Computed values

PET-OMat-S (machine-learned potential) run on ordered HgS₀.₅Se₀.₅ in P3m1, +2% [0001] uniaxial strain, lateral dimensions fixed finished: energy relative to the unstrained cell = 2.713 meV/atom, uniaxial stress, positive in tension = 1.469 GPa
LDA run on Au₅Sn in R32, +1.6% (101̄0) biaxial strain, out-of-plane dimension fixed (remark: doubtful) finished: energy relative to the unstrained cell = 10.36 meV/atom